Computed values

Zr2Rh (space group I4/mcm) | DFT-r2SCAN | plasma frequency ω_p 3.59 eV | Fermi velocity v_F (rms) 2.64 ×10⁵ m/s | ρλ 11.1 ×10⁻¹⁶ Ω m² | min. plasma freq. 3.56 eV | maximum plasma frequency 3.66 eV | ρ × λ (best axis) 10.5 ×10⁻¹⁶ Ω m²